| compound | symmetry | system | functional | lowest Γ-point phonon frequency excluding acoustic modes (imaginary reported as negative) [cm⁻¹] |
|---|---|---|---|---|
| AlInRu$_2$Sc$_4$ | Pmmm, No. 47 | - | PET-OMat-S (machine-learned potential) | 76.87 |
| gallium(II) sulfide (GaS) | - | two-dimensional crystal, isotropic in-plane strain of +3.6% | GGA-PBEsol | 70.02 |